{"compound": "freestanding HfO2 membrane with (001) faces and 2 cation layers, derived from the polar oIII polymorph (Pca2_1)", "system": "c as polar axis, F⁻ addition and O → F exchange on the (+) and (−) surfaces respectively, 1 each per 26 Å² cell, surface polarity as cut", "method": "one-shot HSE06 on r²SCAN+rVV10 orbitals and geometries", "remark": "not checked against measurements; the film left that phase as it relaxed, and what it became depends on the search; rough, as the bare film leaves this phase", "surface charge-pair formation energy E_f with respect to the clean film (per pair, HF in, H2O out, favorable if negative) [eV]": -1.416}